First-principles data

PBE+U gives Gd₂Ge₃N₄O₃ [P4̄2₁m] an average volume per atom of 13.7 Å³/atom.